First-principles data

[rev-vdW-DF2] one carbon atom incorporated on the tantalum sublattice of Al₃Ta at 4.0 Å below the aluminum-terminated (110) face, C displaced from the lattice site after relaxation (remark: this method missed its lab check on pure metals): energy cost of replacing one tantalum atom by carbon, relative to gaseous CH₄ less 2 H₂ and to solid tantalum = 4.29 eV
[transition-state theory on ωB97M-V//r2SCAN+rVV10] amorphous SiO2 with 4.1 OH per nm², reaction O-[C4H12NSi]* + Ru(dmpd)2 → O-Ru(dmpd)* + [C4H12NSi]dmpd (Ru(dmpd)2 = bis(2,4-dimethylpentadienyl)ruthenium) at a full inhibitor layer of bis(dimethylamino)dimethylsilane (bound by SiMe2(NMe2)2 + H* → SiC4H12N* + C2H7N; 2.1 per nm²), less one molecule per cell,, 1.45 nm² cell, gas at 10 Pa (remark: not checked against measurements; from a constrained structure, not a true saddle; one patch of a glass that a learned potential made; the reference layer relaxed to a lower form; the slab has a lower form; with estimated vibrations): common logarithm of the forward reaction rate coefficient (per second, from the adsorbed state) at 250 °C = -30.5
[HSE06-D3//r2SCAN+rVV10] SiCl₂ on a clean silicon (100) surface, p(2×2) reconstruction with asymmetric (buckled) dimers, coverage 0.85 per nm², reacted: split into SiCl (on Si) and Cl (on Si), 1 Si-Cl bond opened (remark: the same calculation in r2SCAN+rVV10 missed its lab check; other products may be lower): adsorption energy of the reacted state relative to the gas-phase molecule (negative if exothermic) = -3.08 eV
[optB88-vdW//rev-vdW-DF2] Ru(CH₃C(O)CHC(CH₂)O) on the Ru(101̄1) surface (remark: the same calculation in rev-vdW-DF2 missed its lab check): formation energy relative to Ru(s), CH₄(g), H₂O(g) and H₂(g) = 4.10 eV